CdZnSi2As4 (space group I-42m) by r2SCAN -> heat of formation -0.16 eV atom⁻¹
Mn7Ba9O20 (space group No. 15) by r2SCAN -> site magnetic moment (max.) 4.02 μB, magnetisation μ0M 0.00 T, FM stabilisation energy against the most favourable competing order -132 meV per magnetic atom
WB2S4 (space group No. 160) by r2SCAN+rVV10 -> net spin moment 0.00 μ_B/atom
ordered Cs0.75Rb1.25SHI (space group No. 160) by r2SCAN+rVV10 -> G 5 GPa, Young's modulus (Y) 13 GPa
CePd6O8 (space group Fm-3m), temperature: 300 by PBEsol -> maximum directional κ_lat at T = 300 K from the phonon BTE with PBEsol force constants 31.84 W/m·K, PBEsol-BTE mean phonon thermal conductivity at 300 K neglecting phonon-isotope scattering 35.61 W/m·K, τ_4ph⁻¹/τ_tot⁻¹ of heat-carrying modes (300 K, BTE, PBEsol) 5.7 %, Λ50 (PBEsol phonon BTE, 300 K) 158.7 nm, PBEsol lattice thermal conductivity κa at T = 300 K from the Peierls–Boltzmann equation 31.84 W/m·K, lattice thermal conductivity along the b axis at 300 K from the Boltzmann transport equation with PBEsol 31.84 W/m·K
BeB2O4 (space group No. 148) by B3LYP -> net spin moment 0.00 μ_B/atom
BiSm (space group No. 225) by PBEsol -> intrinsic resistivity at 300 K 21.8 micro-ohm cm
Y16O21N2 (space group P1) by HSE06 -> calculated direct band gap 3.21 eV, D_calc 4.94 g cm⁻³, E_hull (compound itself excluded from the hull) 76 meV atom⁻¹
Sc3ZrN3 (space group Cm), spin-orbit: if heavy by anisotropic Eliashberg theory in r2SCAN -> Tc (anisotropic Eliashberg, r2SCAN, any SOC correction included) 0.1 K
Be4TeO7 (space group No. 186) by r2SCAN -> bulk modulus K 201 GPa
Mg2CaP2 (space group No. 164), (20-21) face by r2SCAN -> surface energy 0.89 J/m²
ordered Hf0.5Ti0.5N (space group No. 166) by the Boltzmann equation for a metal (on r2SCAN's electron-phonon coupling, with PBEsol's spin-orbit correction) -> electronic mean free path ℓ at T = 300 K from r²SCAN, with any spin–orbit coupling correction included 3.5 nm, resistivity due to phonon scattering at 300 K, calculated with the r2SCAN functional and any correction for spin-orbit interaction 22.34 micro-ohm cm, line resistivity at 8 nm linewidth and 300 K (square cross-section, r2SCAN with any spin-orbit coupling correction) 29.5 micro-ohm cm, τ_Drude (300 K, r2SCAN, SOC-corrected where applicable) 4.4 fs, ρ_max/ρ_min over directions (r2SCAN, SOC-corrected where applicable) 1.20, lowest principal value of ρe-ph at 300 K from r2SCAN with any correction for spin-orbit interaction 21.12 micro-ohm cm
CdSc2S4 (space group Fd-3m) by r2SCAN+rVV10 with independent particles and HSE06's gap, at long wavelengths -> static birefringence Δn (IPA) 0.000, zero-frequency IPA refractive index n(0) 2.50
VTiSr2O6 (space group No. 139) by r2SCAN+U -> cell volume per atom 11.7 A^3/atom
ZnNi3N (space group No. 194) by linear response in r2SCAN -> dimensionless e-ph coupling constant 1.62
AlCdAgTeSe2 (space group No. 20) by r2SCAN -> D_calc 5.27 g cm⁻³, E_hull (compound itself excluded from the hull) 53 meV atom⁻¹, crystal binding energy relative to isolated atoms 3.11 eV atom⁻¹
Sb5Se8 (space group No. 216), (100) face by r2SCAN+rVV10 -> WF 4.79 eV
Y14N9S5 (space group No. 166) by r2SCAN -> width of the transparency window above the lowest plasmon 0.00 eV, bandwidth of hyperbolic dispersion 0.50 eV, CIE 1976 a,b chroma 31, perceptual lightness L* 43, red–green coordinate a* 31, CIELAB yellow-blue coordinate b* 3
PdAu3Be4 (space group R3) by PBEsol -> ωln 20.1 meV, defect-free London length λL 42 nm, coherence length ξ of the defect-free superconductor 469 nm, relative spread of the superconducting gap Δk across the Fermi surface 46 %, λep⟨(ħω)²⟩ 465 meV²
WC-type VN (space group P-6m2), (10-11) surface by r2SCAN -> surface energy 3.28 J/m²
Nb2TaLu3O12 (space group No. 15) by r2SCAN -> G 71 GPa, Young's modulus (Y) 186 GPa
TlGeTe2 (space group No. 14) by r2SCAN -> calculated bandgap 0.69 eV
KNbS2 (space group R3m) by G0W0@r2SCAN, with spin-orbit coupling where it matters, at 300 K -> G0W0 electron density-of-states effective mass 3.66 m_e
HgCaO2 (space group No. 166) by r2SCANh -> calculated bandgap 3.70 eV